Simulation summary

crystal, case, method, remark, result
amorphous Ga-Zn oxide (Ga:Zn = 1:1), "O atom (neighbours Ga at 1.89 Å (which has 4 O), Ga at 1.97 Å (4 O), Zn at 1.97 Å (4 O), Zn at 2.29 Å (4 O); 2.53 Å from the defect) at an O vacancy holding one H (charge +1; as H on metal; the missing O was bonded to 1 Ga and 3 Zn; nearest metals Zn at 1.7 Å, Zn at 2.0 Å, Ga at 2.1 Å, Zn at 2.9 Å and Ga at 3.4 Å)", HSE06 on r²SCAN geometries, "such values missed their lab check; a learned potential made the glass; the sign means little, as η is near 1", NQCC C_Q for ¹⁷O -2.34 MHz; quadrupolar asymmetry 0.92
alpha-cristobalite SiO2 (101) surface carrying 4.9 × 10¹⁴ single silanols/cm², "band of the rock of CH3 bonded to N (the higher in wavenumber of 2 such; one mode per cell) at the reacting site after the step O-HfCl3* + Me2NNH2 → O-HfCl2(NHNMe2)* + HCl (earlier: HfCl4 binds at O-H and loses Cl as HCl), lateral cell size 1.6 nm²", r²SCAN+rVV10, the product may have lower forms, share of the assigned vibration in the band 65 %
"loss of one H atom from adsorbed N2H4 to the Mo(321) surface, leaving NH2NH* and H*, at a C6H6 precoverage of 1.2 per nm²", simulation cell of 1.67 nm² in the surface plane, r²SCAN+rVV10//rev-vdW-DF2, the same calculation in rev-vdW-DF2 missed its lab check on clean surfaces' barriers; the clean surface's cell may differ in width, "ETS(covered) − ETS(clean), both relative to the gas phase 0.09 eV"
β-Si3N4(0001) with 6.0 NH2/nm² and 6.0 NH/nm², "band of the twist of BH2 bonded to B and N (one mode per cell) at the reacting site after the step N-H* + B2H6 → N-B2H5* + H2, lateral cell size 1.5 nm²", r²SCAN+rVV10, the product may have lower forms, share of the assigned vibration in the band 74 %